| crystal | space group | case | method | remark | result |
|---|---|---|---|---|---|
| orthorhombic Nb2V2PdIn | Cmmm, orthorhombic | 1/1 superlattice | DFT-r2SCAN | - | E_form -0.13 eV atom⁻¹ |
| monoclinic CuNiZn2Ge | P2/m, monoclinic | 1/1 superlattice | SOGGA11 | - | theoretical E_gap 0.00 eV |
| orthorhombic ZnInPO | Pmc2_1, orthorhombic | - | DFT (LDA) | doubtful: it includes the strain energy of another functional's geometry | E_form -0.81 eV atom⁻¹ |
| trigonal HfVS4 | P-3m1, trigonal | - | rVV10 | - | V/N 20.4 Å3/atom |
| hexagonal TiS | P-6m2, hexagonal | - | DFT-HSE06 | - | mean density of states in a window of roughly ±0.4 eV centred on EF 0.133 states/eV per atom |
| orthorhombic Sc2NiRuGa2 | Pmma, orthorhombic | 1/1 superlattice | DFT-HSE06 | - | mean density of states in a window of roughly ±0.4 eV centred on EF 0.496 states/eV per atom |
| monoclinic SrAgBiSe3 | P2_1/m, monoclinic | - | DFT-r2SCAN | - | hole effective mass (harmonic mean over directions) 1.228 m_e |
| NbVFe | Pmmn | 2 + 2 superlattice | DFT-PBEsol | - | Debye characteristic temperature from elastic data 434.9 K |
| tetragonal YZnAsO | P4/nmm, tetragonal | - | TASK | - | absorption edge at α = 10 μm⁻¹ 3.388 eV; R(589 nm) 24.73 %; refractive index n (λ = 589 nm) 2.978; optical constant k at λ = 589 nm 0.000; refractive index n (λ = 193 nm) 1.301; optical constant k at λ = 193 nm 2.233 |
| orthorhombic ScTiAu2 | Pmm2, orthorhombic | 1/1 superlattice | DFT-PBEsol | - | E_form -0.59 eV atom⁻¹ |
| orthorhombic Nb2NiRu | Pmma, orthorhombic | 4/4 superlattice | SG4 | - | mean density of states in a window of roughly ±0.4 eV centred on EF 1.034 states/eV per atom |
| CrB-type YGe | Cmcm, orthorhombic | - | DFT-r2SCAN | - | E_form -1.00 eV atom⁻¹ |